Calculations on ordered Hf₀.₂₅Zr₀.₇₅SnO₃ in No. 1 with DFT (r2SCAN) yield a ΔH_f of -2.8 eV atom⁻¹.
With DFT (r2SCAN), we obtain for Zr₃ScC₃N in No. 160 a mean atomic volume of 13 Å³/atom.
With r²SCAN+rVV10, we obtain for Cd₈Hg₆CuGdTe₈Se₈ in No. 6 a ΔH_f of -0.5 eV atom⁻¹.
With DFT (r2SCAN), we obtain for ordered RuGe₀.₁₂₅Si₀.₈₇₅ in No. 221 a net magnetic moment μ of 0.0 μ_B/atom.
Calculations on ruthenium osmium sulfide (RuOsS₄) in No. 14 with r²SCAN+rVV10 yield a density ρ of 7.83 g cm⁻³, an energy above the convex hull of competing phases of -1 meV per atom and a cohesion energy of 5.20 eV atom⁻¹.
With r²SCAN+rVV10, we obtain for gallium aluminum sulfide (GaAlS₃) in No. 164 (spin-unpolarized) a calculated lowest direct bandgap of 2.34 eV.
With r²SCAN+rVV10, we obtain for magnesium zinc chloride (MgZn₂Cl₆) in No. 15 a B_0 of 27 GPa.
Calculations on Sc₆AsS₅ in No. 12 with DFT (r2SCAN) yield an E_surf for the lowest-energy termination of the most easily formed face of 0.65 J m⁻² and a Φ (lowest-energy face, lowest-energy termination) of 2.85 eV.
Calculations on a substitutional Sr impurity at the Ac site in actinium magnesium oxide (Ac₂MgO₄) in No. 139 with r²SCAN, against HSE06's band edges yield an acceptor level position above E_v of 0.52 eV and an ionization energy of the deepest defect level, measured from the nearer band edge of 0.52 eV.
With DFT (r2SCAN), we obtain for gallium hafnium oxide (GaHfO₃) in No. 162 a net magnetic moment μ of 0.0 μ_B/atom.
With hybrid DFT (HSE06), we obtain for lanthanum indium nitride (LaInN₂) in No. 122 a ΔH_f of -0.6 eV atom⁻¹.
With r²SCAN+rVV10, we obtain for needle-like SrHfSe3 in Pnma a ΔH_f of -1.9 eV atom⁻¹.
Calculations on Cd₃Te₂Se in No. 9 with r²SCAN+rVV10 yield a mean atomic volume of 32 Å³/atom.
Calculations on BaLaMgSbO6 in Pc with DFT (r2SCAN) yield a ΔH_f of -2.8 eV atom⁻¹.
Calculations on Zn15Al in P-6m2 with r²SCAN+rVV10 yield a density ρ of 7.28 g cm⁻³, an energy above the convex hull of competing phases of 15 meV per atom, a cohesion energy of 1.80 eV atom⁻¹ and a N(E_F) of 0.16 per eV per atom.
Calculations on AgO in I41/a with DFT (r2SCAN) yield a net magnetic moment μ of 0.0 μ_B/atom.
With r²SCAN+rVV10, we obtain for a (101) slab of CdSnBi₂ intermetallic in No. 122 a surface energy γ of 0.5 J m⁻².
Calculations on Sr4Hf3O10 in I4/mmm with DFT (r2SCAN) yield a mean atomic volume of 14 Å³/atom.
With DFT (r2SCAN), we obtain for magnesium zinc oxide (Mg₁₄ZnO₁₅) in No. 87 a ΔH_f of -2.9 eV atom⁻¹.
Calculations on Ca₂O₄H₂ in No. 166 with DFT (r2SCAN) yield a ΔH_f of -2.0 eV atom⁻¹.
With DFT (r2SCAN), we obtain for a (111) slab of cesium lutetium oxide (CsLuO₂) in No. 122 a surface energy γ of 0.9 J m⁻².
With DFT (r2SCAN), we obtain for LaNaSiO₄ in No. 62 a ΔH_f of -3.2 eV atom⁻¹.
Calculations on TaZnAl₂ intermetallic in No. 123 with DFT (r2SCAN) yield a net magnetic moment μ of 0.0 μ_B/atom.
Calculations on a (021) slab of CoPd intermetallic in No. 63 with RPBE yield a surface energy γ of 1.5 J m⁻².
Calculations on molybdenum(VI) oxide in No. 62 with r²SCAN+U yield a B_0 of 25 GPa.
With DFT (r2SCAN), we obtain for tantalum in No. 10 (spin-unpolarized) a ΔH_f of 0.1 eV atom⁻¹.
Calculations on a (0001)-oriented discandium carbide surface in No. 164 with DFT-PBEsol yield a surface energy γ of 1.0 J m⁻².
With DFT (r2SCAN), we obtain for rubidium nickel arsenide (Rb₂NiAs₂) in No. 63 a mean atomic volume of 29 Å³/atom.
With r²SCAN+D4, we obtain for Te₆S₃O₂₀ in No. 6 a density ρ of 4.54 g cm⁻³ and an energy above the convex hull of competing phases of 31 meV per atom.
With r²SCAN+rVV10, we obtain for rubidium gallium selenide (RbGaSe₂) in No. 15 a calculated E_g of 2.4 eV.
With r²SCAN+rVV10, we obtain for a (110) slab of niobium rhenium oxide (NbReO₆) in No. 2 an ionization potential (semilocal DFT) of 8.55 eV and an E_vac − E_CBM (semilocal DFT) of 7.05 eV.
With r²SCAN+rVV10, we obtain for Sn₄As₂Se in No. 166 a B_0 of 54 GPa.